Crystal	Symmetry	observed	Functional	Remark	Result
SiO2	P3_121	electronic permittivity 2.4 (α-quartz), refractive index 1.553 (quartz, at 589.3 nm, 293 K), size of the birefringence 0.009 (quartz, approximate value)	DFT (PBEsol)	-	lowest zone-centre optic mode frequency (negative when imaginary) 119.8 cm-1; average electronic part of the relative permittivity 2.496; zero-frequency electronic refractive index (directional average) 1.580; linear birefringence (e-ray index minus o-ray index) 0.010
TaW7	Cmmm	-	DFT (r2SCAN)	-	density 18.91 g cm⁻³; average nearest-neighbor distance ⟨d_NN⟩ 2.738 Å; a-axis lattice constant 3.179 Å; b-axis lattice constant 4.505 Å; lattice constant c 18.00 Å; mean bond length between the Ta site and its 8 nearest neighbours 2.782 Å
ordered CdS0.5Se0.5	P3m1	-	DFT (LDA)	without LO-TO splitting	highest-frequency Γ mode without LO–TO splitting 274 cm-1
BaMg4La	F-43m	-	DFT (PBE)	doubtful: it includes the strain energy of another functional's geometry	formation energy per atom -0.10 eV per atom